First-principles data

Within HSE, N on O's site next to N on O's site in cubic Y2O3 (space group Ia-3) (in its lowest form at each charge) (remark: the supercell may bias an open shell's anisotropy; not checked against measurements) is found to have a change in formation energy at a hydrostatic volume change of -1.5% (charge +2, Fermi level at the valence band top) of 94 meV, a change in formation energy at a hydrostatic volume change of +1.5% (charge +2, Fermi level at the valence band top) of -97 meV, a change in formation energy at -2% biaxial strain in the (001) plane in the most favourable orientation (charge +2, Fermi level at the valence band top) of -41 meV, a change in formation energy at +2% biaxial strain in the (001) plane in the most favourable orientation (charge +2, Fermi level at the valence band top) of -163 meV, a change in formation energy at -1% strain under uniaxial stress along [110] in the most favourable orientation (charge +2, Fermi level at the valence band top) of -43 meV and a change in formation energy at +1% strain under uniaxial stress along [110] in the most favourable orientation (charge +2, Fermi level at the valence band top) of -40 meV.
Re_Ga in luzonite-type Ga0.75Al0.25As (ordered alloy, elemental reference states for all atomic chemical potentials) was studied in rev-vdW-DF2 with HSE06 band edges (remark: not checked against measurements), where its formation energy with Fermi level in mid gap equals 3.35 eV and its most stable charge with Fermi level in mid gap equals 0.00 e.
Within GGA-PBEsol, an individual silver atom adsorbed on the (111) surface of aluminum under an equibiaxial compressive strain of 3% (remark: not checked against measurements) is found to have a hopping diffusion barrier in the easiest direction of 0.058 eV.
Within HSE, an adsorbed chlorine atom on freestanding single-layer MoS2 (2H phase) under a biaxial tensile strain of 4% (remark: a charge is only barely stable) is found to have a most stable charge with Fermi level in mid gap of 0.00 e, a highest stable charge of 1 e and a lowest stable charge of -1 e.
Within LDA, Na/Nb co-doped BaTiO3 perovskite (4 Na replacing Ba and 4 Nb replacing Ti per 8 f.u.) (one special quasirandom structure, stress-free, SG Cc, pseudocubic axes a ≤ b ≤ c, single domain, 0 K, clamped) (remark: the same calculation in r2SCAN+rVV10 missed its lab check; the cell is polar, so this may be a frozen ferroelectric's response) is found to have a lowest principal static permittivity of 57.6, a middle principal static permittivity of 90.3 and a highest principal static permittivity of 115.
Within ωB97M-V//ωB97X-D3(BJ), an intermediate of the gas-phase oxidative addition Rh(EtCp) + H2S → RhH(EtCp)(SH) (triplet, both the breaking and the forming bonds present) (remark: not checked against measurements) is found to have an enthalpy at 298 K relative to the separated reactants of -82.2 kJ/mol.
A Zn atom (bonded to 4 O; 3.88 Å from the defect) at an O vacancy (charge +2; the missing O was bonded to 4 Zn; nearest metals Zn at 1.9 Å, Zn at 2.0 Å, Zn at 2.2 Å, Zn at 2.5 Å and Zn at 3.4 Å) in amorphous In-Ga-Zn-O (In:Ga:Zn = 1:1:4) was studied in r²SCAN (remark: such values missed their lab check; a learned potential made the glass; includes a lasting rearrangement of the glass), where its quadrupole coupling C_Q of ⁶⁷Zn equals 31.3 MHz and its field-gradient asymmetry η equals 0.40.
An O atom (bonded to 3 Ga; 3.58 Å from the defect) at interstitial H (charge -1; as H on metal; nearest metals Ga at 1.6 Å, Ga at 2.0 Å, Ga at 3.1 Å, Ga at 3.6 Å and Ga at 3.6 Å) in a-Ga2O3 was studied in r²SCAN (remark: such values missed their lab check; a learned potential made the glass; usually not the lowest form at this charge), where its quadrupole coupling C_Q of ¹⁷O equals 4.97 MHz and its field-gradient asymmetry η equals 0.71.
An In atom (bonded to 5 O; 2.78 Å from the defect) at an O vacancy holding two H (charge +2; as one H on metal and a hydroxyl; the missing O was bonded to 3 In and 1 Ga; nearest metals Ga at 1.8 Å, In at 2.2 Å, In at 2.5 Å, In at 2.8 Å and In at 3.6 Å) in amorphous In-Ga-Zn-O (In:Ga:Zn = 10:1:1) was studied in r²SCAN (remark: not checked against measurements; a learned potential made the glass; includes a lasting rearrangement of the glass; without the cell's charged background, about 0.2 eV higher per unit of positive charge; with the core hole its sign may differ), where its initial-state In 1s binding-energy shift (relative to its element's mean in the defect-free film) equals 0.62 eV and its initial-state In 1s binding-energy shift (relative to the same atom without the defect) equals -0.20 eV.
A surface Zn atom (bonded to O and 2 F, and to O of the adsorbate; 0.3 Å below the adsorbate-free surface's top heavy atom) beside intact adsorbed acetylacetone (enol) on fluorinated wurtzite ZnO(10-10) (F coverage 11.9 nm⁻²) (coverage 0.75 × 10¹⁴ cm⁻²) was studied in r2SCAN ΔSCF on r2SCAN+rVV10 geometries (remark: its lab check passed, but had no case like this; the surface is metastable, as it has a lower form; at best metastable, as a reacted form is lower; a bond of the surface opens), where its core-level Zn 2p3/2 binding-energy shift (relative to the substrate's own line) equals 0.58 eV, its initial-state part of the Zn 2p3/2 shift (relative to the substrate's own line) equals -0.18 eV and its final-state (screening) part of the Zn 2p3/2 shift (relative to the substrate's own line) equals 0.76 eV.
a Si vacancy with added 3 H near the interface of nitrided SiO2 on 4H-SiC(11-20) (2.2 Å into the 4H-SiC from interface 1) was studied in HISS (remark: one site in one model; a metastable level in HSE06; the defect moves or rebonds away from this site; includes a wider rearrangement of the stack; its depth differs with its charge; the same calculation in HSE06 missed its lab check), where its transition level above valence band of 4H-SiC (+3/+2) equals 0.59 eV.
Within r²SCAN, a freestanding 2.48 nm thick membrane with (010) surface orientation, made of zirconium disilicide (space group #63) (16 atomic layers thick, Si surface and Zr subsurface layers 2.14 Å apart on each side before relaxation, [001] transport at 300 K, resolved by projection onto atom-centered spheres) is found to have a share of the ballistic conductance (layer 7 from the top, Zr) of 6.7 % and a share of the ballistic conductance (layer 8 from the top, Si) of 1.4 %.